Computed values

compound & case & method & remark & ΔE_ads for the molecularly adsorbed state (negative = stable) [eV] \\
\hline
bare tungsten(110) & (cyclopentadienyl)trimethoxohafnium adsorbed on a full inhibitor layer of butanethiol (bound by BuSH → C4H9S* + ½ H2; 6.1 per nm²), in-plane cell area 1.48 nm² & rev-vdW-DF2//r2SCAN+rVV10 & not checked against measurements & -0.38 \\
non-crystalline Si3N4 with areal densities of 4.3 F and 4.3 NH per square nanometre & (1-ethyl-1,4-cyclohexadiene)(ethylbenzene)ruthenium adsorbed, in-plane cell area 1.16 nm² & optB88-vdW//r2SCAN+rVV10 & not checked against measurements; crowded by its periodic images; one patch of a glass that a learned potential made; the slab has a lower form & -1.22 \\
amorphous SiO2 with 4.1 OH per nm² & TiBr4 adsorbed on a full inhibitor layer of (dimethylamino)trimethylsilane (bound by SiMe3(NMe2) + H* → SiC3H9* + C2H7N; 2.8 per nm²), 1.45 nm² cell & HSE06-D3(BJ)//r2SCAN+rVV10 & not checked against measurements; one patch of a glass that a learned potential made; the slab has a lower form & -0.68 \\
a-HfO2 with an OH site density of 6.7 sites/nm² & HfCl4 adsorbed on a full inhibitor layer of CF3COOH (bound by CF3COOH + OH* → C2O2F3* + H2O; 4.2 per nm²), in-plane cell area 1.19 nm² & ωB97M-V//r2SCAN+rVV10 & not checked against measurements; one patch of a glass that a learned potential made & -0.56 \\